Computed values

chalcopyrite CuGaTe<sub>2</sub>, temperature: 300 by Boltzmann equation in the hybrid HSE06 → mean phonon thermal conductivity at room temperature from Boltzmann transport with the HSE06 hybrid functional 9.92 W/(m K), phonon thermal conductivity κ<sub>ph</sub> in the direction where it is lowest, from the Boltzmann equation with HSE06 at room temperature 9.75 W/(m K), lattice thermal conductivity anisotropy ratio κ<sub>max</sub>/κ<sub>min</sub> at room temperature (BTE, HSE06) 1.05, mean relative phonon linewidth at room temperature (BTE, HSE06) 1.10 %, wave-like tunneling fraction of κ<sub>L</sub> at room temperature from the Boltzmann transport equation with HSE06 1.00 %; vs experiment: thermal conductivity 0.064 W/(cm K) (chalcopyrite)
rhombohedral Al4C3 (R-3m), temperature: 300 by Boltzmann equation in the hybrid HSE06 → mean phonon thermal conductivity at room temperature from Boltzmann transport with the HSE06 hybrid functional 29.33 W/(m K), phonon thermal conductivity κ<sub>ph</sub> in the direction where it is lowest, from the Boltzmann equation with HSE06 at room temperature 28.85 W/(m K), lattice thermal conductivity anisotropy ratio κ<sub>max</sub>/κ<sub>min</sub> at room temperature (BTE, HSE06) 1.02, mean relative phonon linewidth at room temperature (BTE, HSE06) 1.20 %
Sr2NiMoO6 (I4/m), temperature: 300 by Boltzmann equation in the hybrid HSE06 (remark: without scattering by spins) → mean phonon thermal conductivity at room temperature from Boltzmann transport with the HSE06 hybrid functional 2.36 W/(m K), phonon thermal conductivity κ<sub>ph</sub> in the direction where it is lowest, from the Boltzmann equation with HSE06 at room temperature 2.27 W/(m K), lattice thermal conductivity anisotropy ratio κ<sub>max</sub>/κ<sub>min</sub> at room temperature (BTE, HSE06) 1.12
Hg<sub>2</sub>MgSe<sub>4</sub>Zn (I-4), temperature: 300 by Boltzmann equation in the hybrid HSE06 → mean phonon thermal conductivity at room temperature from Boltzmann transport with the HSE06 hybrid functional 1.31 W/(m K), phonon thermal conductivity κ<sub>ph</sub> in the direction where it is lowest, from the Boltzmann equation with HSE06 at room temperature 1.29 W/(m K), lattice thermal conductivity anisotropy ratio κ<sub>max</sub>/κ<sub>min</sub> at room temperature (BTE, HSE06) 1.06, mean relative phonon linewidth at room temperature (BTE, HSE06) 4.00 %, wave-like tunneling fraction of κ<sub>L</sub> at room temperature from the Boltzmann transport equation with HSE06 7.00 %
BaF<sub>6</sub>Ni<sub>2</sub> (P-31m), temperature: 300 by Boltzmann equation in the hybrid HSE06 (remark: without scattering by spins) → mean phonon thermal conductivity at room temperature from Boltzmann transport with the HSE06 hybrid functional 3.17 W/(m K), phonon thermal conductivity κ<sub>ph</sub> in the direction where it is lowest, from the Boltzmann equation with HSE06 at room temperature 2.73 W/(m K), lattice thermal conductivity anisotropy ratio κ<sub>max</sub>/κ<sub>min</sub> at room temperature (BTE, HSE06) 1.24
Ca<sub>2</sub>NiO<sub>6</sub>W (P2<sub>1</sub>/c), temperature: 300 by Boltzmann equation in the hybrid HSE06 (remark: without scattering by spins) → mean phonon thermal conductivity at room temperature from Boltzmann transport with the HSE06 hybrid functional 4.70 W/(m K), phonon thermal conductivity κ<sub>ph</sub> in the direction where it is lowest, from the Boltzmann equation with HSE06 at room temperature 4.31 W/(m K), lattice thermal conductivity anisotropy ratio κ<sub>max</sub>/κ<sub>min</sub> at room temperature (BTE, HSE06) 1.18
Ca<sub>2</sub>Ge<sub>3</sub>O<sub>8</sub> (C2/m), temperature: 300 by Boltzmann equation in the hybrid HSE06 → mean phonon thermal conductivity at room temperature from Boltzmann transport with the HSE06 hybrid functional 7.53 W/(m K), phonon thermal conductivity κ<sub>ph</sub> in the direction where it is lowest, from the Boltzmann equation with HSE06 at room temperature 6.19 W/(m K), lattice thermal conductivity anisotropy ratio κ<sub>max</sub>/κ<sub>min</sub> at room temperature (BTE, HSE06) 1.59, mean relative phonon linewidth at room temperature (BTE, HSE06) 2.51 %, wave-like tunneling fraction of κ<sub>L</sub> at room temperature from the Boltzmann transport equation with HSE06 6.48 %
As<sub>2</sub>CeLi<sub>2</sub> (P-3m1), temperature: 300 by Boltzmann equation in the hybrid HSE06 → mean phonon thermal conductivity at room temperature from Boltzmann transport with the HSE06 hybrid functional 12.04 W/(m K), phonon thermal conductivity κ<sub>ph</sub> in the direction where it is lowest, from the Boltzmann equation with HSE06 at room temperature 7.20 W/(m K), lattice thermal conductivity anisotropy ratio κ<sub>max</sub>/κ<sub>min</sub> at room temperature (BTE, HSE06) 2.01, mean relative phonon linewidth at room temperature (BTE, HSE06) 0.89 %, wave-like tunneling fraction of κ<sub>L</sub> at room temperature from the Boltzmann transport equation with HSE06 0.49 %